Simulation summary

| Compound | Space group | Functional | Elastic Debye temperature θD [K] |
|---|---|---|---|
| Pt2Pd2Sn | C2/m | DFT-PBEsol | 221.8 |